Simulation summary

Formula & Symmetry & Case & Theory & Ionization potential [eV] \\
\hline
AuSb2F12(101) slab & P-1 & terminated by 2 F over F, from the bulk band edges & r2SCAN+rVV10 & 9.24 \\
filled skutterudite CeRu4P12(211) slab & - & terminated by a half layer of P over P, P, P and Ru2P2, from the bulk band edges & DFT-r2SCAN & 5.20 \\
BaMgNiF6(10-10) slab & P-31c & terminated by Ni (out of MgNi) over a half layer of F, a half layer of F, Mg (out of MgNi) and Ba2F4, from the bulk band edges & r2SCAN+U & 7.16 \\
SrGeWO6(11-22) slab & P312 & terminated by a half layer of O over O, a half layer of O and SrGeW, from the bulk band edges & DFT-r2SCAN & 8.38 \\
CoSbS(100) slab & P213 & terminated by SbS over Co, from the bulk band edges & DFT-HSE06 & 5.53 \\
Pb2ZrTiO6(010) slab & Cm & terminated by a half layer of O over Pb2ZrTiO2, from the bulk band edges & DFT-r2SCAN & 6.36 \\
Sr4Hf3SnO12(001) slab & P-1 & terminated by Sr2O2 over 2 O and 2 Hf, from the bulk band edges & DFT-HSE06 & 5.08 \\
La5CuTi2O7S5 & Pnma & (101) surface, ending in Cu over O, from the bulk band edges & DFT-HSE06 & 5.06 \\